DFT results

Calculations on the 48 Zn atoms in amorphous Ga-Zn oxide (Ga:Zn = 1:2) (defect-free, quenched sample 6) with r2SCAN (remark: such values missed their lab check; a learned potential made the glass) yield a mean size of the quadrupole coupling C_Q of ⁶⁷Zn (over all) of 22.0 MHz, a mean size of the quadrupole coupling C_Q of ⁶⁷Zn (over the 42 bonded to 4 O) of 21.2 MHz and a mean size of the quadrupole coupling C_Q of ⁶⁷Zn (over the 4 bonded to 5 O) of 17.8 MHz.

With HSE06 on r²SCAN geometries, we obtain for the 54 Zn atoms in amorphous In-Zn oxide (In:Zn = 1:3) (defect-free, quenched sample 5) (remark: such values missed their lab check; a learned potential made the glass) a mean size of the quadrupole coupling C_Q of ⁶⁷Zn (over all) of 21.0 MHz, a mean size of the quadrupole coupling C_Q of ⁶⁷Zn (over the 49 bonded to 4 O) of 21.8 MHz and a mean size of the quadrupole coupling C_Q of ⁶⁷Zn (over the 4 bonded to 5 O) of 13.7 MHz.

With r2SCAN, we obtain for amorphous In-Ga-Zn oxide (In:Ga:Zn = 1:2:1) (defect-free) (remark: such values missed their lab check; a learned potential made the glass) a mean size of the quadrupole coupling C_Q of ⁶⁷Zn (highest of 8 quenched samples) of 26.5 MHz, a scatter (1σ) of the mean size of the quadrupole coupling C_Q of ⁶⁷Zn (over 8 quenched samples) of 2.6 MHz, a mean size of the quadrupole coupling C_Q of ⁷¹Ga (mean over 8 quenched samples) of 16.3 MHz, a mean size of the quadrupole coupling C_Q of ⁷¹Ga (lowest of 8 quenched samples) of 14.3 MHz, a mean size of the quadrupole coupling C_Q of ⁷¹Ga (highest of 8 quenched samples) of 17.6 MHz and a scatter (1σ) of the mean size of the quadrupole coupling C_Q of ⁷¹Ga (over 8 quenched samples) of 1.2 MHz.